Computed values

- TaNb$_2$VO$_8$ [P$\bar{1}$]: PBE magnetic moment per atom 0.29 Bohr magnetons per atom
- TiAg [P4/nmm]: PBE density of states N(E) averaged over approximately E$_F$ ± 0.2 eV 0.465 states/eV per atom
- Cd$_3$MgZn$_2$O$_6$ (10$\bar{1}$0) surface [P31m], 15.2 Å thin film: r2SCAN E$_{vac}$ − E$_{CBM}$ 4.68 eV
- Ga5As4Sb [Cm], neutral As vacancy (site 4 of 4), 30-atom cell, from the pure elements: SevenNet-0 (machine-learned potential) formation energy E$_f$ 2.61 eV